β-Si3N4 (0001) with surface densities of 6.0 nm⁻² for OH and 6.0 nm⁻² for NH, Cl atom (bonded to B; one of 2 alike) of intact adsorbed BCl3, coverage 0.67 per nm²
functional: r2SCAN on r2SCAN+rVV10 geometries
remark: the surface is metastable, as it has a lower form; a bond of the surface opens
Bader charge of Cl (ground state): -0.72 e
Bader charge of Cl (with the core hole, counting its charge): 0.04 e
adsorbate's gain of Bader electrons with the core hole (which overstates the charge transfer): 0.12
range of the initial-state Cl 2p3/2 shifts over the like atoms (highest less lowest): 0.16 eV